Q: What does B2GP-PLYP-D3(BJ)//ωB97X-D3(BJ) give for the gas-phase electron-impact dissociative ionization Co(SiCl₃)(CO)₂ + e⁻ → CO⁺ + Co(SiCl₃)(CO) + 2e⁻ (remark: not checked against measurements; a ground state's spin is unsure)?
A: The thermochemical threshold energy at 0 K is 14.96 eV.

Task: estimate the r2SCAN-D4//ωB97X-D3(BJ) result for the gas-phase dissociative electron attachment e⁻ + GaClI → GaI + Cl⁻ (remark: not checked against measurements).
Answer: thermochemical threshold energy at 0 K -1.16 eV

Task: estimate the PBE0-D3(BJ)//ωB97X-D3(BJ) result for the gas-phase ion-pair formation e⁻ + In(OiPr) → In⁺ + OiPr⁻ + e⁻ (remark: not checked against measurements).
Answer: thermochemical threshold energy at 0 K 7.52 eV

Task: estimate the ωB97M-V//ωB97X-D3(BJ) result for the gas-phase dissociative ionization e⁻ + ScF → Sc + F⁺ + 2 e⁻ (remark: not checked against measurements; spin-contaminated).
Answer: thermochemical threshold energy at 0 K 23.53 eV

Q: What does B2GP-PLYP-D3(BJ)//ωB97X-D3(BJ) give for BH(OH₂)⁺ formation from gas-phase BH₂(OH₂) (e⁻ + BH₂(OH₂) → BH(OH₂)⁺ + H + 2e⁻) (remark: not checked against measurements; the neutral has a lower form)?
A: The thermochemical threshold energy at 0 K is 10.26 eV.

Q: What does PBE0-D3(BJ)//ωB97X-D3(BJ) give for dissociative ionization of gaseous SiH by electron impact to give Si + H⁺ + 2 e⁻ (remark: not checked against measurements)?
A: The thermochemical threshold energy at 0 K is 16.61 eV.

Task: estimate the B2GP-PLYP-D3(BJ)//ωB97X-D3(BJ) result for HfF₂⁺ formation from gas-phase HfOF₂ (e⁻ + HfOF₂ → HfF₂⁺ + O + 2e⁻) (remark: not checked against measurements).
Answer: thermochemical threshold energy at 0 K 14.60 eV

Q: What does ωB97M-V//ωB97X-D3(BJ) give for the gas-phase dissociative ionization e⁻ + GaCpMe → GaCp⁺ + CH3 + 2 e⁻ (remark: not checked against measurements)?
A: The thermochemical threshold energy at 0 K is 8.39 eV.

Q: What does r2SCAN-D4//ωB97X-D3(BJ) give for the gas-phase ion-pair formation e⁻ + GaH2(OSiMe3) → GaH(OSiMe3)⁺ (rearranged) + H⁻ + e⁻ (remark: not checked against measurements)?
A: The thermochemical threshold energy at 0 K is 9.36 eV.

Q: What does ωB97M-V//ωB97X-D3(BJ) give for the gas-phase ion-pair formation e⁻ + ZrCl3(dmp) → ZrCl3⁻ + dmp⁺ (rearranged) + e⁻ (dmp: 3-dimethylaminopropyl) (remark: not checked against measurements; a ground state's spin is unsure)?
A: The thermochemical threshold energy at 0 K is 7.29 eV.

Q: What does CCSD(T)//ωB97X-D3(BJ) give for the gas-phase electron-impact dissociative ionization ZnCl₂(PH₃) + e⁻ → PH₃⁺ + ZnCl₂ + 2e⁻ (remark: not checked against measurements)?
A: The thermochemical threshold energy at 0 K is 10.20 eV.

Q: What does B2GP-PLYP-D3(BJ)//ωB97X-D3(BJ) give for the gas-phase dissociative electron attachment e⁻ + Mo(iPrCp)2H2 → Mo(iPrCp)2H + H⁻ (remark: not checked against measurements)?
A: The thermochemical threshold energy at 0 K is 2.39 eV.

Q: What does CCSD(T)//ωB97X-D3(BJ) give for the gas-phase ion-pair formation e⁻ + AlMe(SiMe3) → Al(SiMe3)⁺ + CH3⁻ + e⁻ (remark: not checked against measurements)?
A: The thermochemical threshold energy at 0 K is 8.75 eV.

Task: estimate the PBE0-D3(BJ)//ωB97X-D3(BJ) result for the gas-phase dissociative ionization e⁻ + SiH2(OEt)2 → SiH(OEt)2 + H⁺ + 2 e⁻ (remark: not checked against measurements).
Answer: thermochemical threshold energy at 0 K 17.46 eV

Task: estimate the ωB97M-V//ωB97X-D3(BJ) result for NCl₂⁺ formation from gas-phase NCl₃ (e⁻ + NCl₃ → NCl₂⁺ + Cl + 2e⁻) (remark: not checked against measurements).
Answer: thermochemical threshold energy at 0 K 11.47 eV

Task: estimate the B2GP-PLYP-D3(BJ)//ωB97X-D3(BJ) result for the gas-phase dissociative electron attachment e⁻ + Ga(hfac) → Ga⁻ + hfac (hfac: hexafluoroacetylacetonato) (remark: not checked against measurements; an atom's spin-orbit lowering may be too small).
Answer: thermochemical threshold energy at 0 K 4.66 eV

Q: What does PBE0-D3(BJ)//ωB97X-D3(BJ) give for the gas-phase dissociative ionization e⁻ + TaF5(OMe2) → TaF5⁺ + Me2O + 2 e⁻ (remark: not checked against measurements)?
A: The thermochemical threshold energy at 0 K is 14.27 eV.

Q: What does B2GP-PLYP-D3(BJ)//ωB97X-D3(BJ) give for SiF⁺ formation from gas-phase SiFBr (e⁻ + SiFBr → SiF⁺ + Br + 2e⁻) (remark: not checked against measurements)?
A: The thermochemical threshold energy at 0 K is 11.20 eV.

Task: estimate the PBE0-D3(BJ)//ωB97X-D3(BJ) result for the gas-phase DEA channel IrO₂(OH)₂ + e⁻ → IrO₂(OH) + OH⁻ (remark: not checked against measurements).
Answer: thermochemical threshold energy at 0 K 0.14 eV

Task: estimate the ωB97M-V//ωB97X-D3(BJ) result for the gas-phase dissociative ionization e⁻ + GeH3 → GeH2 + H⁺ + 2 e⁻ (remark: not checked against measurements).
Answer: thermochemical threshold energy at 0 K 15.81 eV

Task: estimate the B2GP-PLYP-D3(BJ)//ωB97X-D3(BJ) result for the gas-phase dissociative ionization e⁻ + MgCl(NHMe) → Mg(NHMe) + Cl⁺ + 2 e⁻ (remark: not checked against measurements).
Answer: thermochemical threshold energy at 0 K 17.66 eV

Task: estimate the PBE0-D3(BJ)//ωB97X-D3(BJ) result for the electron-impact fragmentation of TaF₂Cl₂ gas into the cation TaFCl₂⁺ and the atomic anion F⁻ (remark: not checked against measurements).
Answer: thermochemical threshold energy at 0 K 10.27 eV

Task: estimate the PBE0-D3(BJ)//ωB97X-D3(BJ) result for the electron-induced ion-pair dissociation of gaseous SnCl₃(OAc) into the SnCl₃⁻ anion and a rearranged OAc⁺ cation (remark: not checked against measurements).
Answer: thermochemical threshold energy at 0 K 7.25 eV

Task: estimate the r2SCAN-D4//ωB97X-D3(BJ) result for the gas-phase ion-pair formation e⁻ + ReO2Me → Re(O)Me⁺ + O⁻ + e⁻ (remark: not checked against measurements; a ground state's spin is unsure).
Answer: thermochemical threshold energy at 0 K 13.80 eV

Task: estimate the B2GP-PLYP-D3(BJ)//ωB97X-D3(BJ) result for the gas-phase ion-pair formation e⁻ + CClBrI → CClI⁺ + Br⁻ + e⁻ (remark: not checked against measurements).
Answer: thermochemical threshold energy at 0 K 7.62 eV

Q: What does CCSD(T)//ωB97X-D3(BJ) give for the dissociative attachment process e + TiOCl → Cl + TiO⁻ in the gas phase (remark: not checked against measurements; some of this molecule's thresholds have a large triples correction)?
A: The thermochemical threshold energy at 0 K is 3.31 eV.

Q: What does B2GP-PLYP-D3(BJ)//ωB97X-D3(BJ) give for the gas-phase dissociative electron attachment e⁻ + GaOBr → GaBr + O⁻ (remark: not checked against measurements)?
A: The thermochemical threshold energy at 0 K is 1.82 eV.

Q: What does ωB97M-V//ωB97X-D3(BJ) give for the gas-phase dissociative electron attachment e⁻ + ZnCpEt → ZnEt⁻ + Cp (remark: not checked against measurements)?
A: The thermochemical threshold energy at 0 K is 2.28 eV.

Task: estimate the ωB97M-V//ωB97X-D3(BJ) result for the gas-phase dissociative ionization e⁻ + Ga(CH2Ph)Cl2 → GaCl2⁺ + CH2Ph + 2 e⁻ (remark: not checked against measurements).
Answer: thermochemical threshold energy at 0 K 10.78 eV

Q: What does ωB97M-V//ωB97X-D3(BJ) give for the gas-phase reaction e + CClBr₃ → CClBr₂ + Br⁺ + 2e?
A: The thermochemical threshold energy at 0 K is 13.92 eV.

Task: estimate the r2SCAN-D4//ωB97X-D3(BJ) result for the gas-phase dissociative ionization e⁻ + Nb(OH)3 → Nb(OH)2 + OH⁺ + 2 e⁻ (remark: not checked against measurements; a ground state's spin is unsure).
Answer: thermochemical threshold energy at 0 K 17.22 eV

Task: estimate the CCSD(T)//ωB97X-D3(BJ) result for the gas-phase DEA channel Sb(NH₂)₃ + e⁻ → Sb(NH₂)₂ + NH₂⁻ (remark: not checked against measurements).
Answer: thermochemical threshold energy at 0 K 2.24 eV